- Ca$_{2}$YRh$_{9}$ (R$\bar{3}$m, #166): r2SCAN meta-GGA interband imaginary permittivity ε″ at 3 eV 13, interband imaginary permittivity ε″ at 5 eV 5.3
- ZrTaMnRu (P4mm): r2SCAN meta-GGA interband imaginary permittivity ε″ at 0.5 eV 54, interband imaginary permittivity ε″ at 0.75 eV 23, interband imaginary permittivity ε″ at 1 eV 20, interband imaginary permittivity ε″ at 1.25 eV 20, interband imaginary permittivity ε″ at 1.5 eV 21, interband imaginary permittivity ε″ at 2 eV 27
- NbPd$_{6}$Te (P4/mmm, #123): r2SCAN meta-GGA interband imaginary permittivity ε″ at 0.5 eV 62, interband imaginary permittivity ε″ at 0.75 eV 30, interband imaginary permittivity ε″ at 1 eV 26, interband imaginary permittivity ε″ at 1.25 eV 34, interband imaginary permittivity ε″ at 1.5 eV 35, interband imaginary permittivity ε″ at 2 eV 28
- CaSc$_{5}$Pd$_{6}$ (Cmmm, #65): r2SCAN meta-GGA interband imaginary permittivity ε″ at 0.5 eV 30, interband imaginary permittivity ε″ at 0.75 eV 16, interband imaginary permittivity ε″ at 1 eV 22, interband imaginary permittivity ε″ at 1.25 eV 15, interband imaginary permittivity ε″ at 1.5 eV 8.3, interband imaginary permittivity ε″ at 2 eV 5.5